formula	symmetry	system	functional	remark	result
(110)-oriented cubic Hf-Mn-Rh compound Hf₂MnRh surface	Fm-3m	6.7 Å thick	DFT (PBEsol)	-	mean nearest-neighbour distance 2.700 Å; film thickness (nucleus to nucleus) 4.548 Å; shortest interatomic distance 2.627 Å
hexagonal vanadium tungsten boride (V₂WB₆)	P6/mmm	(10-10) surface, 4.5 Å thick	TM	-	work function φ 5.44 eV
tetragonal Ru-In compound RuIn₂	P4/mmm	Cd_In, substitution level 1/16	r2SCAN+SOC	-	ΔE_sub 0.35 eV
Hf3Zr4TiN8	P3m1	-	HSE06 hybrid DFT	-	density of states within about 0.4 eV of the Fermi energy 0.209 states/eV per atom
tetragonal yttrium ruthenium silver carbide (Y₂RuAgC)	P4/mmm	Pt_Ag, substitution level 1/6	r2SCAN meta-GGA	-	ΔE_sub -1.31 eV
tetragonal Sr-Pd-Ag compound Sr₂PdAg	P4/mmm	-	PET-OMAD-S (machine-learned potential)	-	heat of formation -0.37 eV per atom
CaMgGa2Al	I-4m2	(100) surface, 10.6 Å film	MS0	-	work function φ 3.89 eV
monoclinic CsC₂O₂	C2/m	neutral V_O, 40-site supercell	HSE06 hybrid DFT	doubtful: it relaxed to a cell whose proportions differ from the given one's by over 8%	calculated largest gap near EF 3.744 eV; calculated gap between the highest occupied and lowest unoccupied levels 3.744 eV
AlSCl	-	neutral S vacancy in a sheet, 36-atom cell	r2SCAN meta-GGA	-	thickness between the outermost atoms 3.099 Å; avg. 1NN radial relaxation around the defect (+ outward, − inward) -0.170 Å; maximum host-atom displacement Δr_max 0.215 Å
A15 Ta3Au	Pm-3n	Pb substituting for Ta, 1 in 24	TM	doubtful: it includes the strain energy of another functional's geometry	ΔE_sub 1.32 eV
trigonal lithium rhenium bromide (Li₂ReBr₆)	P-31m	2D form, 2L	HISS	not the ground state	largest single-site spin moment (m_max) 2.369 μ_B
monoclinic potassium iron titanium oxide (KFeTi₂O₆)	C2/c	N_O (site 3 of 3), substitution level 1/24	DFT (PBEsol)	not the ground state	calculated largest gap near EF 0.568 eV; calculated gap between the highest occupied and lowest unoccupied levels 0.568 eV
orthorhombic YSc₂PtGa₃Ge₂	Amm2	neutral Hᵢ, 36-site supercell	r2SCAN meta-GGA	-	density of states within about 0.4 eV of the Fermi energy 0.387 states/eV per atom
(10-10)-oriented hexagonal La-Ir-Sn compound LaIrSn surface	P-62m	12.9 Å thick	DFT (PBEsol)	-	work function φ 2.88 eV
(110)-oriented tetragonal Ag-Cu compound AgCu₂ surface	I4/mmm	9.6 Å thick	r2SCAN meta-GGA	-	mean nearest-neighbour distance 2.498 Å; film thickness (nucleus to nucleus) 7.965 Å; shortest interatomic distance 2.393 Å
cubic La-Au-Sn compound LaAuSn	F-43m	-	r2SCAN+D3(BJ)	-	calculated minimum vertical band gap 0.442 eV